First-principles data

| compound | symmetry | system | functional | median mean free path Λ of thermal energy carriers [nm] | median phonon group velocity (heat-carrying modes) [km/s] | median relaxation time τ of the heat carriers [ps] |
|---|---|---|---|---|---|---|
| orthorhombic calcium tantalum tungsten nitride (Ca2TaWN5) | #36 | calculated at 600 K | r2SCAN meta-GGA | 4.3 | 2.4 | 1.9 |